Computed values

intermediate minimum on the reaction profile for Si–N scission by OH⁻ in the water-solvated SiBN model cluster Si(OH)3-NHBH2, 3 further explicit waters, etchant at 1 mol/L, associative path; at this point: adduct by B3LYP-D4/C-PCM → Si–N(leaving group) distance 1.866 Å
intermediate in the aqueous cleavage of the Si-N bond of Si(NHSiH3)2(OH)-NHSiH3 (a cluster model of silicon nitride) by two HF, 3 further explicit waters, etchant at 1 mol/L, its parts already together, associative path; at this point: adduct by B3LYP-D4/C-PCM → Si–N(leaving group) distance 2.090 Å, Si-F bond length (entering group) 1.711 Å, ∠(new ligand–central atom–leaving group) 179 °
second transition state in the aqueous cleavage of the Si-N bond of Si(OH)2-NH in the ring Si(OH)2NH(SiH2NH) (a cluster model of silicon nitride) by OH⁻, 3 further explicit waters, etchant at 1 mol/L, associative path; at this point: Si-N breaks and 2 H transfers by B3LYP-D4/C-PCM → Si–N(leaving group) distance 2.019 Å, magnitude of the imaginary frequency ν‡ 872 cm^-1
gas-phase formation of SiHCl2N(CH3)2 and HCl from SiHCl3 and HN(CH3)2 by protonolysis by ωB97X-D3(BJ) → r(Si–N) for the bond formed in the first product 1.69 Å, MBO(Si–N) for the new bond in the first product 1.24, Hirshfeld partial charge on the Si atom of the first product 0.37 e, H-Cl bond length in the second product (bond formed by the reaction) 1.28 Å, Mayer bond order of the second product's new hydrogen–chlorine bond 0.99